Calculated properties

Q: What does DFT-HSE06 give for HOSeY [P21/m]?
A: The calculated Eg is 3.07 eV.

Task: estimate the r2SCAN+D3(BJ) result for a neutral Ti vacancy (site 3 of 3) in Ti2S3 [P-31c] (40-atom cell).
Answer: N(E) within ~0.4 eV of EF 0.535 states/eV per atom

Q: What does DFT-PBEsol give for a neutral Ta antisite on the Ru site (next to 4 Ta and 4 Ti) in Ti-Ta-Nb-Ru compound Ti3Ta2NbRu6 [P-3m1] (36-atom supercell)?
A: The N(E) within ~0.4 eV of EF is 0.848 states/eV per atom.

Task: estimate the DFT-HSE06 result for a neutral Ta antisite on the Rh site in Ta-V-Rh compound Ta3V3Rh2 [R32] (supercell size: 32 atoms, reference: pure elements) (remark: doubtful: it includes the strain energy of another functional's geometry).
Answer: E_form 2.03 eV

In experiments on undoped As2O3 (monoclinic, P21/c), the band gap is 4.0 eV.
Task: estimate the DFT (LDA) result for Ge incorporated on the As sublattice in arsenic trioxide [C2] (1 in every 12 substituted).
Answer: calculated widest gap in the density of states around EF 2.294 eV and calculated energy gap between occupied and unoccupied states 0.601 eV

Q: What does B1WC give for FeAl2 [Fddd]?
A: The calculated widest gap in the density of states around EF is 1.040 eV and the calculated energy gap between occupied and unoccupied states is 1.040 eV.

Q: What does DFT-r2SCAN give for a neutral native S interstitial in Hf3S7TeZr [Pm] (supercell size: 24 atoms, reference: pure elements) (remark: doubtful: it includes the strain energy of another functional's geometry)?
A: The E_form is 1.09 eV.

Q: What does optB86b-vdW give for a (10-10) film of Li3YAs2 (about 11 Å thick (on the ordered crystal's own axes), with Ag for the outermost Li) (remark: doubtful: the gap is so narrow that the bands may be crossed or inverted)?
A: The calculated direct band gap is 0.208 eV.

Q: What does DFT-PBEsol give for a neutral native Ga interstitial in Y-Pd-Ga compound YPd5Ga [P4/mmm] (28-atom supercell)?
A: The N(E) within ~0.4 eV of EF is 0.240 states/eV per atom.

Task: estimate the EAM (force field) result for the Co-Pt-Ni compound CoPt3Ni3 [Imm2].
Answer: minimum optical phonon frequency ω_min at the Γ point (imaginary modes negative) 45.41 cm-1

Task: estimate the DFT-HSE06 result for a neutral Ga vacancy (site 5 of 7) in Ga7NP2As4 [P1] (28-atom cell, from the pure elements) (remark: doubtful: it includes the strain energy of another functional's geometry).
Answer: E_form 4.90 eV

Task: estimate the DFT-r2SCAN result for MoRh4 [I4/m].
Answer: N(E) within ~0.2 eV of EF 1.132 states/eV per atom

Task: estimate the DFT-r2SCAN result for the (100) surface of Sr2Cu2ZnO2S2 [I4/mmm] (4.0 Å film).
Answer: surface formation energy 0.84 J m-2

Q: What does r2SCAN+SOC give for the (10-10) facet of hafnium zirconium gold antimonide (Hf3Zr3AuSb2) [P-62m] (13.3 Å thick film) (remark: doubtful: it includes the strain energy of another functional's geometry)?
A: The surface formation energy is 1.77 J m-2.

Task: estimate the MEAM (force field) result for the (100) facet of Mn-Co compound MnCo3 [I4/mmm] (6.9 Å thick film).
Answer: surface formation energy 1.96 J m-2

Q: What does PET-OMat-S (machine-learned potential) give for the Mn-Fe-Co-Ni compound MnFe2CoNi6 [P21/m]?
A: The transverse wave speed cT in a polycrystalline solid is 3.154 km/s and the Debye temperature from elastic constants is 468.0 K.